We ran rVV10 on As_Te (site 4 of 4) in SnPb4STe4 in Cm, #8 (on 1 of 12 sublattice sites) and found that its substitution energy is 1.07 eV.

We ran HSE06 on InFeHf2 (110) in P4/mmm, #123 (10.7 Å slab) (remark: doubtful: it includes the strain energy of another functional's geometry) and found that its surface energy is 1.66 J/m².

We ran HSE06 on a neutral Mn interstitial in MnWO4 in Cmcm (36-atom cell) (remark: not the ground state) and found that its largest shift of a host atom is 0.211 Å.

We ran LDA on a neutral O interstitial in Zr4SnPN2 in P-6m2 (32-atom cell, from the pure elements) (remark: doubtful: it includes the strain energy of another functional's geometry) and found that its formation energy is -3.01 eV.